DFT results

Crystal	Case	Method	Remark	Hf 4f7/2 BE (vs. E_vac of the adsorbate-free surface, one-point calibration to experiment) [eV]
hydroxylated monoclinic HfO2(-111), with 2.3 terminal OH and 2.3 bridging OH per nm²	surface Hf atom (bonded to 6 O, and to F of the adsorbate; 1.6 Å below the adsorbate-free surface's top heavy atom; one of 2 alike) beside intact adsorbed BF3, coverage 0.76 per nm²	HSE06 ΔSCF on r2SCAN+rVV10 geometries	its lab check passed, but had no case like this; its calibration, in a metal, may not carry over; less sure for a transition metal in a compound	21.77